According to HSEsol+SOC, Ru7Ir in P-6m2, #187 has a calculated electronic band gap of 0.00 eV. According to LDA, HfSiC2 in P63mc (remark: doubtful: it includes the strain energy of another functional's geometry) has a heat of formation of -0.03 eV atom⁻¹.